Computed values

With r2SCAN with HSE06 band edges + a polaron self-interaction correction, we obtain for silicon-site yttrium in zircon-type ZrSiO4 (at the chemical-potential limit giving the lowest formation energy, Δμ(Y) = -8.33 eV, Δμ(Si) = -7.11 eV (elemental references)) (remark: not converged with the cell's size; not checked against measurements) a formation energy with Fermi level at valence band top (charge 0) of 5.42 eV.
With r2SCAN with HSE06 band edges, we obtain for C on Hf's site in HfZrO4 in Cmmm (in the growth that favours it most, with chemical potentials relative to the elements of -1.89 eV for C and -9.21 eV for Hf) (remark: the host itself is unstable; the chemical potentials are unsure; not checked against measurements) a formation energy with Fermi level at valence band top (charge +4) of -0.41 eV, a formation energy with Fermi level at valence band top (charge +3) of 0.57 eV, a formation energy with Fermi level at valence band top (charge +2) of 2.06 eV, a formation energy with Fermi level at valence band top (charge 0) of 2.59 eV, a formation energy with Fermi level at valence band top (charge -1) of 7.34 eV and a formation energy with Fermi level at valence band top (charge -2) of 10.79 eV.
Calculations on carbon-site arsenic in 3C-SiC (at the chemical-potential limit giving the lowest formation energy, Δμ(As) = -0.09 eV, Δμ(C) = -0.43 eV (elemental references)) with r2SCAN with HSE06 band edges (remark: not converged with the cell's size; not checked against measurements) yield a formation energy with Fermi level at valence band top (charge +1) of 1.18 eV and a formation energy with Fermi level in mid gap of 2.29 eV.
Calculations on oxygen-site hydrogen in ferroelectric NbLiO3 in R3c (at the chemical-potential limit giving the lowest formation energy, Δμ(H) = -0.71 eV, Δμ(O) = -3.56 eV (elemental references)) with r2SCAN with HSE06 band edges + a polaron self-interaction correction (remark: not checked against measurements) yield a formation energy with Fermi level at valence band top (charge 0) of 1.85 eV.
Calculations on Ti on Cu's site in Cu2O in Pn-3m (in the growth that favours it most, with chemical potentials relative to the elements of -6.86 eV for Ti and 0 eV for Cu) with r2SCAN with HSE06 band edges (remark: an unsure finite-size correction; not checked against measurements) yield a formation energy with Fermi level at valence band top (charge +3) of 3.76 eV.
With r2SCAN with HSE06 band edges, we obtain for zinc-site hafnium in ordered Mg0.5Zn0.5O in Pmc21 (ordered alloy, under the most favorable growth conditions for the defect, Δμ_Hf = -4.84 eV and Δμ_Zn = 0 eV relative to the elemental phases) (remark: the host itself is unstable; the chemical potentials are unsure; not checked against measurements) a formation energy with Fermi level at valence band top (charge +2) of -4.15 eV and a formation energy with Fermi level in mid gap of -0.28 eV.
With r2SCAN with HSE06 band edges, we obtain for germanium-site silver in ordered Ge0.25Si0.75 in P-4m2 (ordered alloy, under the most favorable growth conditions for the defect, Δμ_Ag = 0 eV and Δμ_Ge = 0 eV relative to the elemental phases) (remark: not checked against measurements) a formation energy with Fermi level at valence band top (charge 0) of 2.70 eV, a formation energy with Fermi level at valence band top (charge -1) of 3.33 eV and a formation energy with Fermi level in mid gap of 2.70 eV.
Calculations on In on Ce's site in ceria (CeO2) in Fm-3m (in the growth that favours it most, with chemical potentials relative to the elements of -2.98 eV for In and -8.97 eV for Ce) with r2SCAN with HSE06 band edges (remark: not checked against measurements) yield a formation energy with Fermi level at valence band top (charge +2) of 0.43 eV, a formation energy with Fermi level at valence band top (charge +1) of 1.26 eV, a formation energy with Fermi level at valence band top (charge 0) of 2.88 eV, a formation energy with Fermi level at valence band top (charge -1) of 3.59 eV and a formation energy with Fermi level in mid gap of 1.78 eV.